First-principles data

Crystal, Symmetry, Functional, Remark, Result
HfPt6Sn, P4/mmm, r²SCAN, +0.28 eV on another face, adsorption energy of H less that of OH by r2SCAN -0.66 eV
Ac3AsS3, R3c, r²SCAN, -, density 7.31 g/cm³; energy above competing phases 4 meV/atom; cohesive energy 5.50 eV/atom